{"compound": "monoclinic Sr2YScCu4Zn4", "space_group": "C2/m", "method": "PBEsol", "formation energy [eV atom⁻¹]": -0.22}
{"compound": "tetragonal Ta8Ru3Zn", "space_group": "P4/mmm", "method": "HSE06", "bulk modulus B0 [GPa]": 236}
{"compound": "Sr4In2Zn6Sn3Ge5", "space_group": "Fmm2", "system": "+1.5% biaxial strain in the (001) plane, other dimensions held", "method": "HSE06", "calculated band gap [eV]": 0.00}
{"compound": "rhombohedral Cr2TiTa2C5", "space_group": "R3m", "method": "PBEsol", "lattice constant a [Å]": 3.062, "unit-cell edge length c [Å]": 36.07, "ρ_calc [g/cm³]": 9.764, "mean nearest-neighbour distance [Å]": 2.116}
{"compound": "tetragonal TaAu2Cu", "space_group": "P4/mmm", "method": "r2SCAN", "V/N [Å3/atom]": 15.9}
{"compound": "NdBr3", "space_group": "Cmcm", "method": "rev-vdW-DF2", "maximum atom-resolved spin moment [Bohr magnetons]": 2.906}
{"compound": "tetragonal Zn2InBi2", "space_group": "I4/mmm", "system": "in the Zn2InSb2 lattice", "method": "PBEsol", "mean density of states in a window of roughly ±0.2 eV centred on EF [states/eV per atom]": 0.377}
{"compound": "orthorhombic TiSi3O8", "space_group": "Cmmm", "method": "TM", "calculated smallest valence-to-conduction band gap at the same k-point [eV]": 1.838}